Computed values

According to r2SCAN meta-GGA, TiAuF₆ [Fm-3m] has a calculated band gap of 0.0 eV.
At the DFT (PBEsol) level, Li₇TaO₆ [R3] ((10-10) biaxial strain, ε = +0.5%) shows a calculated band gap of 4.4 eV.
According to vdW-DF3-opt1, Pd₅Hg [P4/mmm] has a calculated band gap of 0.0 eV.
According to HSE06 hybrid DFT, Ni5CuIn2 [R-3m] has a calculated band gap of 0.0 eV.